DFT results

According to transition-state theory on optB88-vdW//r2SCAN+rVV10, the reaction Mo(NtBu)2(NMe2)2 → Mo(NtBu)2(NMe2)* + NMe2* (Mo(NtBu)2(NMe2)2 = bis(tert-butylimido)bis(dimethylamido)molybdenum) at a full inhibitor layer of pyridine (bound by pyridine → C5H4N* + ½ H2; 4.5 per nm²), less one molecule per cell, on clean TiN(100) (1.78 nm² surface unit cell, gas-phase pressure of 10 Pa) (remark: not checked against measurements; a product has no bond to the surface, and might desorb; from a constrained structure, not a true saddle; with estimated vibrations) has a log10 kr (reverse reaction, kr in s⁻¹) at 250 °C of 10.4. At the transition-state theory on r2SCAN+rVV10 level, the reaction C5H13O2Si* → C3H7* + C2H6O2Si* at a full inhibitor layer of trimethoxy(propyl)silane (bound by Si(nPr)(OMe)3 → SiC5H13O2* + CH3O*; 1.3 per nm²) on clean TiSi2(001) with the C54 structure (1.57 nm² periodic slab model) (remark: this method missed its lab check on layers' densities and losses; other bonds change too; the products may lie far above their lowest places; the slab has a lower form) shows a log10 kr (reverse reaction, kr in s⁻¹) at 250 °C of 4.3. According to transition-state theory on r2SCAN+rVV10, the reaction MoCl5 → MoCl4* + Cl* at a full inhibitor layer of 1-hexyne (bound by BuCCH → C6H9* + ½ H2; 5.4 per nm²) on bare (110) face of tungsten (1.48 nm² surface unit cell, gas-phase pressure of 10 Pa) (remark: not checked against measurements; an unconfirmed saddle; the top may be a constrained point on the way into the layer; with estimated vibrations) has a log10 kr (reverse reaction, kr in s⁻¹) at 400 °C of 8.2. At the transition-state theory on optB88-vdW//r2SCAN+rVV10 level, the reaction MoO2Cl2 → MoO2Cl* + Cl* at a full inhibitor layer of butylphosphonic acid (bound by BuPO3H2 → PC4H10O3* + ½ H2; 5.9 per nm²), less one molecule per cell, on bare (110) face of molybdenum (1.54 nm² surface unit cell, gas-phase pressure of 10 Pa) (remark: not checked against measurements; from a constrained structure, not a true saddle; other bonds change too; the reference layer relaxed to a lower form; the top may be a constrained point on the way into the layer; with estimated vibrations) shows a log10 kr (reverse reaction, kr in s⁻¹) at 400 °C of 2.5. According to transition-state theory on rev-vdW-DF2//r2SCAN+rVV10, the reaction O-H* + Ru(PhEt)(Et-chd) → O-Ru(PhEt)(Et-chd·H)* (Ru(PhEt)(Et-chd) = (1-ethyl-1,4-cyclohexadiene)(ethylbenzene)ruthenium) on non-crystalline Ta2O5 with 4.7 surface OH groups per square nanometer (1.27 nm² surface unit cell, gas-phase pressure of 10 Pa) (remark: this method missed its lab check on sticking probabilities; a lower path may exist; a structure isn't fully relaxed; one patch of a glass that a learned potential made; the path runs on past a lower product; the slab has a lower form; with estimated vibrations) has a log10 kr (reverse reaction, kr in s⁻¹) at 250 °C of 12.0. According to transition-state theory on optB88-vdW//r2SCAN+rVV10, the reaction OH* + BuSH → SBu* + H2O (BuSH = butanethiol) on wurtzite CoO(0001) with 5.7 bridging OH per nm² (a model of cobalt's native oxide) (1.40 nm² cell, gas at 10 Pa) (remark: r2SCAN+rVV10 missed its lab check on sticking probabilities; this method nearly closes the oxide's gap) has a log10 kr (reverse reaction, kr in s⁻¹) at 250 °C of 11.3 and a lg of the reactive collision probability at the surface at 250 °C of 0.0. According to transition-state theory on rev-vdW-DF2//r2SCAN+rVV10, the reaction RuO4 → RuO3* + O* at a full inhibitor layer of ethanol (bound by EtOH → C2H5O* + ½ H2; 5.7 per nm²), less one molecule per cell, on bare (0001) face of ruthenium (1.57 nm² surface unit cell, gas-phase pressure of 10 Pa) (remark: not checked against measurements; an unconfirmed saddle; other bonds change too; the inhibitors move aside, over an unknown barrier; with estimated vibrations) has a log10 kr (reverse reaction, kr in s⁻¹) at 250 °C of 9.4 and a lg of the reactive collision probability at the surface at 250 °C of 0.0. At the transition-state theory on ωB97M-V//r2SCAN+rVV10 level, the reaction O-H* + IMe → O* and (IMe·H)* (IMe = 1,3-dimethylimidazol-2-ylidene) on methylated a-SiO2 representing SiOCH, with surface densities of 2.8 nm⁻² for Si-CH3 and 1.4 nm⁻² for OH (1.45 nm² surface unit cell, gas-phase pressure of 10 Pa) (remark: r2SCAN+rVV10 missed its lab check on sticking probabilities; one patch of a glass that a learned potential made; the slab may have a lower form) shows a log10 kr (reverse reaction, kr in s⁻¹) at 250 °C of 12.5 and a log10 of the forward rate per site in s⁻¹ at 250 °C, ignoring the reverse reaction of 4.4. According to transition-state theory on optB88-vdW//r2SCAN+rVV10, the reaction HfCl4 → HfCl3* + Cl* at a full inhibitor layer of (dimethylamino)trimethylsilane (bound by SiMe3(NMe2) + H* → SiC3H9* + C2H7N; 2.5 per nm²), less one molecule per cell, on non-crystalline HfO2 with 6.7 surface OH groups per square nanometer (1.19 nm² surface unit cell, gas-phase pressure of 10 Pa) (remark: not checked against measurements; an unconfirmed saddle; in the adsorbed product the ligand only bridges to the surface; one patch of a glass that a learned potential made; with estimated vibrations) has a log10 kr (reverse reaction, kr in s⁻¹) at 250 °C of 6.1. According to transition-state theory on r2SCAN+rVV10, the reaction [C4H9O3P]H* + RuO4 → [C4H9O3P]RuO3(OH)* at a full inhibitor layer of butylphosphonic acid (bound by BuPO3H2 → PC4H10O3* + ½ H2; 5.4 per nm²), less one molecule per cell, on bare (111) face of copper (1.48 nm² surface unit cell, gas-phase pressure of 10 Pa) (remark: not checked against measurements; from a constrained structure, not a true saddle; its electronic state is in doubt; the rate leaves out the wait in a deeper state, so may be far too fast; the reference layer relaxed to a lower form; the top may be a constrained point on the way into the layer; with estimated vibrations) has a log10 kr (reverse reaction, kr in s⁻¹) at 250 °C of -7.4 and a lg of the reactive collision probability at the surface at 250 °C of -1.1. According to transition-state theory on ωB97M-V//r2SCAN+rVV10, the reaction N-H* + TaCl5 → N-TaCl4* + HCl on a-Si3N4 with an areal density of 4.3 per nm² for NH2 and 4.3 per nm² for NH (1.16 nm² surface unit cell, gas-phase pressure of 10 Pa) (remark: r2SCAN+rVV10 missed its lab check on sticking probabilities; its edge-sharing tetrahedra may be unusually reactive; one patch of a glass that a learned potential made; the adsorbed by-product has given its proton to another atom; the slab has a lower form) has a log10 kr (reverse reaction, kr in s⁻¹) at 250 °C of 8.7. According to transition-state theory on ωB97M-V//r2SCAN+rVV10, the reaction MoCl5 → MoCl4* + Cl* on hydroxylated ZrO2(-111) in the monoclinic phase, with 4.5 bridging OH/nm² (1.33 nm² surface unit cell, gas-phase pressure of 10 Pa) (remark: r2SCAN+rVV10 missed its lab check on sticking probabilities; an unconfirmed saddle; other bonds change too; the saddle may be that of another motion; with estimated vibrations) has a log10 kr (reverse reaction, kr in s⁻¹) at 250 °C of 5.8. According to transition-state theory on rev-vdW-DF2//r2SCAN+rVV10, the reaction Si-H* + MoOCl4 → Si-Cl* + MoHOCl3 on 4H-SiC(0001), with one H on each top Si atom (0.98 nm² cell, gas at 10 Pa) (remark: this method missed its lab check on sticking probabilities; on the hexagonally stacked one of this polytype's two terraces; with estimated vibrations) has a log10 kr (reverse reaction, kr in s⁻¹) at 250 °C of -7.0 and a lg of the reactive collision probability at the surface at 250 °C of -18.6. According to transition-state theory on optB88-vdW//r2SCAN+rVV10, the reaction O-H* + AlMe2(OiPr) → O-AlMe2* + iPrOH (AlMe2(OiPr) = isopropoxodimethylaluminium) on Cu native-oxide surrogate, Cu2O(100) with 5.6 bridging OH per square nanometer (1.43 nm² surface unit cell, gas-phase pressure of 10 Pa) (remark: r2SCAN+rVV10 missed its lab check on sticking probabilities) has a log10 kr (reverse reaction, kr in s⁻¹) at 250 °C of 6.5 and a lg of the reactive collision probability at the surface at 250 °C of 0.0. At the transition-state theory on ωB97M-V//r2SCAN+rVV10 level, the reaction MoO2Cl2 → MoO2Cl* + Cl* at a full inhibitor layer of aniline (bound by aniline → aniline*; 0.9 per nm²) on a-Al2O3 with 7.2 F/nm² (1.11 nm² surface unit cell, gas-phase pressure of 10 Pa) (remark: not checked against measurements; from a constrained structure, not a true saddle; in the adsorbed product the ligand only bridges to the surface; one patch of a glass that a learned potential made; the constraint may raise the top; the slab has a lower form; with estimated vibrations) shows a log10 kr (reverse reaction, kr in s⁻¹) at 400 °C of 11.0. At the transition-state theory on rev-vdW-DF2//r2SCAN+rVV10 level, the reaction Hf(NMe2)4 → C8H23HfN4* + H* (by C-H scission; Hf(NMe2)4 = tetrakis(dimethylamido)hafnium) at a full inhibitor layer of 3-hexyne (bound by hexyne → C6H9* + ½ H2; 3.0 per nm²) on bare (111) face of platinum (1.67 nm² surface unit cell, gas-phase pressure of 10 Pa) (remark: not checked against measurements; a product has no bond to the surface, and might desorb; with estimated vibrations) shows a log10 kr (reverse reaction, kr in s⁻¹) at 250 °C of 8.9.